DFT results

* KLi<sub>4</sub>Bi<sub>2</sub>I [P4/mmm]: r2SCAN+rVV10 heat of formation -0.67 eV per atom
* PaNiSn [Pnma]: DFT-r2SCAN heat of formation -0.37 eV per atom
* HgInF<sub>4</sub> [P-1]: DFT-r2SCAN heat of formation -2.29 eV per atom
* Hg<sub>2</sub>PI [P-4m2]: DFT-r2SCAN heat of formation -0.11 eV per atom
* GaMoO<sub>4</sub> [C2/m]: r2SCAN+rVV10 heat of formation -2.15 eV per atom
* CaFe2O4-type SrY<sub>2</sub>O<sub>4</sub>: DFT-HSE06 heat of formation -3.44 eV per atom
* NbSeCl [R3m]: r2SCAN+rVV10 heat of formation -1.33 eV per atom
* Hg2Te3O8 [C2/c]: DFT-HSE06 heat of formation -0.76 eV per atom
* Zr<sub>5</sub>NiBi<sub>3</sub> [P6<sub>3</sub>/mcm]: DFT-r2SCAN heat of formation -0.51 eV per atom
* Li<sub>2</sub>PbO<sub>3</sub> [C2/m]: DFT-r2SCAN heat of formation -1.57 eV per atom
* RbAu5 [P6/mmm]: r2SCAN+rVV10 heat of formation -0.18 eV per atom
* Mo<sub>5</sub>SiP<sub>2</sub> [Fmmm], spin polarization neglected: DFT-r2SCAN heat of formation -0.36 eV per atom
* HfZrS6 [Pm]: HSE06+D3 heat of formation -1.42 eV per atom
* MgZr<sub>2</sub>ON<sub>2</sub> [I4/mmm]: DFT-PBE heat of formation -1.94 eV per atom
* BiMg<sub>2</sub>GaTe<sub>2</sub> [P6<sub>3</sub>/mmc]: optB86b-vdW heat of formation -0.37 eV per atom
* BaCu<sub>2</sub>SnSe<sub>4</sub> [Ama2]: DFT-r2SCAN heat of formation -0.88 eV per atom
* In3Se4 [R-3m]: r2SCAN+rVV10 heat of formation -0.66 eV per atom
* CaPdAs<sub>2</sub> [Cmcm]: r2SCAN+rVV10 heat of formation -0.83 eV per atom
* monoclinic Cs<sub>3</sub>BiBr<sub>6</sub>: r2SCAN+rVV10 heat of formation -1.62 eV per atom
* Li<sub>3</sub>TlCl<sub>2</sub> [P-3m1]: r2SCAN+rVV10 heat of formation -1.40 eV per atom
* NbAsO<sub>4</sub> [C2/c]: DFT-r2SCAN heat of formation -2.15 eV per atom
* hexagonal BaTiO3 [P63/mmc], no spin: r2SCAN+rVV10 heat of formation -3.48 eV per atom [measured: BaTiO3 (P4mm): formation enthalpy -1653 kJ/mol, or -3.4266 eV/atom (298 K)]
* Ag<sub>3</sub>ICl<sub>4</sub> [C2/m]: r2SCAN+D4 heat of formation -0.55 eV per atom
* YSiBr [P-3m1]: rev-vdW-DF2 heat of formation -1.25 eV per atom
* CsMoReO7 [R3]: DFT-r2SCAN heat of formation -1.96 eV per atom
* CsPbClF<sub>2</sub> [Amm2]: DFT-PBEsol heat of formation -2.18 eV per atom
* InGaAl3As5 [P1, triclinic]: r2SCAN+rVV10 heat of formation -0.52 eV per atom
* Ge<sub>2</sub>SbTe<sub>2</sub> [I4/mmm]: DFT-r2SCAN heat of formation 0.04 eV per atom
* Ba2IrB [Cmce]: DFT-r2SCAN heat of formation -0.35 eV per atom
* TaW<sub>2</sub>Te<sub>6</sub> [Cm]: vdW-DF-cx heat of formation -0.14 eV per atom
* Y<sub>2</sub>Pt [Pnma]: DFT-r2SCAN heat of formation -1.00 eV per atom
* CdTlSb [Pnma]: r2SCAN+rVV10 heat of formation -0.11 eV per atom